Simulation summary

Q: What does PET-MAD-S 1.6 (machine-learned potential) give for AuAgCl$_{6}$ in R$\bar{3}$ (remark: without LO-TO splitting)?
A: The top optical phonon is 304 cm⁻¹.

Task: estimate the r²SCAN result for tungsten monophosphide in P6$_{3}$/mmc (initialized in the wurtzite phase).
Answer: density 10.11 g/cm³, mean distance to the nearest neighbour 2.349 Å, lattice constant a 4.069 Å, lattice constant c 4.923 Å and shortest distance from W to another atom 2.349 Å
In experiments on WP (MnP type, Pnma), the density is 12.06 g/cm³ (direct density measurement).